Computed values

DFT (PBEsol) run on Mg4Rh2PtAu (R-3m), (10-10) surface, 6.4 Å film finished: N(E) within ~0.2 eV of EF = 0.418 states/eV per atom
HSE06 hybrid DFT run on MgPt₂Pd₈ (P1̄), neutral vacant Pt site (Va_Pt), simulation box of 33 atoms finished: N(E) within ~0.4 eV of EF = 0.903 states/eV per atom
r2SCAN meta-GGA run on GaAl5As6 (P-4m2), Ge substituting for Ga, 1 in 4 (remark: doubtful) finished: net spin magnetisation per cell = 0.111 μB, largest atomic spin magnetic moment = 0.019 μB
HISS run on Au₇Zn₂Ga₂ (Imm2) finished: N(E) within ~0.4 eV of EF = 0.229 states/eV per atom
DFT (PBEsol) run on TiNb₂Mo₆ (P1̄) finished: bulk modulus B0 = 238 GPa
DFT-LDA run on BSi₂P (I4̄2d), (110)-oriented surface, film 5.3 angstroms in thickness finished: work function Φ = 4.95 eV
HISS run on PtAu4Ag (Cmc21), (010) surface, 14.8 Å film finished: work function Φ = 5.01 eV
HSE06 hybrid DFT run on SrWO₄ (C2/c), Ca substitutional on Sr (Ca_Sr), substitution level 1/4 (remark: doubtful: it includes the strain energy of another functional's geometry) finished: ΔE_sub = 0.26 eV
rSCAN run on Bi₄Y₃InO₁₂ (P1) (remark: doubtful: it includes the strain energy of another functional's geometry) finished: energy of mixing ΔE_mix (reference states: BiInO₃ and BiYO₃, both in space group Pna21) = 3.479 meV/atom
r2SCAN meta-GGA run on Ti2IrGe2 (C2/m), As substituting for Ge (4-fold site), 1 in 12 finished: lattice parameter along the a axis = 9.628 angstrom, cell parameter along the b axis = 3.928 angstrom, c-axis lattice parameter = 9.442 angstrom, average distance from the impurity site to the 4 nearest atoms = 2.460 angstrom, relative change in mean atomic volume = 0.021 %
HSE06 hybrid DFT run on Mg₄Pd₂Ag₃ (P3̄m1), (101̄0)-oriented surface, film 7.8 angstroms in thickness (remark: doubtful: it includes the strain energy of another functional's geometry) finished: surface energy per unit area = 1.13 J/m2
TM run on Cu₄Ge₂Se₅S (P1) (remark: doubtful: it includes the strain energy of another functional's geometry) finished: energy of mixing ΔE_mix (reference states: Cu₂GeSe₃ and Cu₂GeS₃, both in space group Cc) = 10.05 meV/atom